SOGGA predicts that the ZrCoGe(001) surface in #62 (slab thickness = 3.6 Å) has an average DOS within approximately ±0.2 eV of the Fermi level of 1.133 states/eV per atom.

PBEsol+SOC gives the FePdAl2(110) surface in #123 (slab thickness = 4.1 Å) an average DOS within approximately ±0.2 eV of the Fermi level of 0.598 states/eV per atom, a maximum site-projected spin moment of 2.300 μB and a highest atom-resolved orbital moment mL in absolute value of 0.064 μB.

PBEsol gives the (001) surface of CoCu2 in I4/mmm (5.5 Å film) an average DOS within approximately ±0.2 eV of the Fermi level of 0.910 states/eV per atom, an electron spin polarization in an energy window around EF of -60.33 % and a maximum site-projected spin moment of 1.591 μB.

SG4 predicts that the (110) surface of NiSn6Bi in C2/m (10.3 Å film) has an average DOS within approximately ±0.2 eV of the Fermi level of 0.480 states/eV per atom.

HSE06 predicts that the Rh5Zn4Si(110) surface in #123 (slab thickness = 4.2 Å) (remark: doubtful) has an average DOS within approximately ±0.2 eV of the Fermi level of 0.514 states/eV per atom.

r2SCAN predicts that the Ti4Co(100) surface in #87 (slab thickness = 3.5 Å) has an average DOS within approximately ±0.2 eV of the Fermi level of 1.226 states/eV per atom.

AM05 gives the (010) surface of CoNiTe4 in C2/m (3.8 Å film) an average DOS within approximately ±0.2 eV of the Fermi level of 0.831 states/eV per atom.

LDA predicts that Sc2RuNi in #123 has an average DOS within approximately ±0.2 eV of the Fermi level of 0.430 states/eV per atom.

HSE06 predicts that Y2InSn2 in P4/mbm (remark: doubtful) has an average DOS within approximately ±0.2 eV of the Fermi level of 0.514 states/eV per atom.

TASK gives the (100) surface of Cu5Al2Si in I4/mmm (9.4 Å film) (remark: doubtful) an average DOS within approximately ±0.2 eV of the Fermi level of 0.344 states/eV per atom.

PBEsol predicts that Hf3P in #63 has an average DOS within approximately ±0.2 eV of the Fermi level of 0.684 states/eV per atom, a G_VRH of 63.16 GPa, a Hill Young's modulus EH of 165.1 GPa, a Voigt-Reuss-Hill Poisson ratio ν_VRH of 0.307, a longitudinal sound velocity vl (polycrystalline) of 4.240 km s⁻¹ and a vt (polycrystal) of 2.237 km s⁻¹.

PBEsol predicts that TaVB4 in #191 has an average DOS within approximately ±0.2 eV of the Fermi level of 0.384 states/eV per atom.